harmonic transition-state theory on r2SCAN+rVV10//rev-vdW-DF2 predicts that the reaction Mo(CH2CHCH2)Cp(CO)2* → Mo(CH2CHCH)Cp(CO)2* + H* on Mo(110) precovered with 1.7 CH2CHCH2 per nm² (surface cell area 1.75 nm²) (remark: the same calculation in rev-vdW-DF2 missed its lab check on clean surfaces' barriers; may be too fast, as any rise to the separated fragments isn't counted) has a log10 of the unblocked reaction probability per gas-surface encounter at 300 °C (no blocking by the layer) of 0.0. harmonic transition-state theory on RPBE//rev-vdW-DF2 predicts that the reaction Ru(CH2CHCHCH2)(PhEt)* → Ru(PhEt)* + CH2CHCHCH2* on Ru(0001) precovered with 7.5 NH per nm² (1.59 nm² cell, PhEt: ethylbenzene) (remark: a lower path may have been missed; only an estimate, as no saddle converged; may be too fast, as any rise to the separated fragments isn't counted) has a log10 of the unblocked reaction probability per gas-surface encounter at 300 °C (no blocking by the layer) of -32.1.